DFT results

TaSi5Ge6 in P-4m2
functional: PBEsol
lattice constant a: 3.921 Å
lattice constant c: 17.20 Å

ZrMoS4 in P-6m2, As_S center (next to 3 Zr), 1 in 16
functional: PBE+D3(BJ)
lattice constant a: 3.315 Å
lattice constant c: 12.18 Å
mean distance from the doped site to its 3 nearest neighbours: 2.772 Å
change in volume per atom: 0.026 %

ZrSiS in P4/nmm, Sn substituting for Zr, under -2.4% of biaxial strain in the (001) plane, 1 in 8
functional: PBEsol
lattice constant a: 3.438 Å
lattice constant c: 8.301 Å
mean distance from the doped site to its 9 nearest neighbours: 2.811 Å
change in volume per atom: 1.458 %

W4S4Se3Te in Pm, Cr substituting for W (site 2 of 4), 25% Cr
functional: r2SCAN+rVV10
lattice constant a: 5.585 Å
lattice constant b: 3.246 Å
lattice constant c: 13.04 Å
mean distance from the doped site to its 6 nearest neighbours: 2.393 Å
change in volume per atom: -2.196 %

Ge2PbC3 in P3m1, Sn_Ge center (site 2 of 2), 1 in 8
functional: r2SCAN
lattice constant a: 3.428 Å
lattice constant c: 8.727 Å
mean distance from the doped site to its 3 nearest neighbours: 2.189 Å
change in volume per atom: 2.643 %

ordered PtS0.5Se1.5 in P3m1, Sb_Se center (site 1 of 6), 1 in 18
functional: PBE+D3(BJ)
lattice constant a: 3.737 Å
lattice constant c: 19.08 Å
mean distance from the doped site to its 3 nearest neighbours: 2.630 Å
change in volume per atom: 0.675 %

Si4GeC3 in P-43m
functional: PBEsol
lattice constant a: 4.652 Å

Hf4Ti2C3N3 in C2/m, B_C center (next to 2 Hf and 4 Ti), 11.1% B
functional: PBEsol
lattice constant a: 10.50 Å
lattice constant b: 3.167 Å
lattice constant c: 8.960 Å
mean distance from the doped site to its 6 nearest neighbours: 2.230 Å
change in volume per atom: 0.582 %

CaCdBr4, two-dimensional (2D) nanosheet
functional: PBE
lattice constant a: 4.169 Å
lattice constant b: 7.198 Å
mean distance to the nearest neighbour: 2.845 Å
height between the outermost atoms: 3.183 Å
mean distance from Ca to its 6 nearest neighbours: 2.917 Å

Cd2Zn2S3Se in Pm, Sb substituting for S (site 2 of 3), 16.7% Sb
functional: r2SCAN
lattice constant a: 7.011 Å
lattice constant b: 4.136 Å
lattice constant c: 7.063 Å
mean distance from the doped site to its 4 nearest neighbours: 2.616 Å
change in volume per atom: 4.605 %

η2-AlCu, Si_Al center (next to 5 Al and 6 Cu), 1 in 15
functional: PBE
lattice constant a: 12.11 Å
lattice constant b: 4.100 Å
lattice constant c: 6.917 Å
mean distance from the doped site to its 11 nearest neighbours: 2.718 Å
change in volume per atom: -0.286 %

HfNbC2 in P4/mmm
functional: PBEsol
lattice constant a: 3.201 Å
lattice constant c: 4.516 Å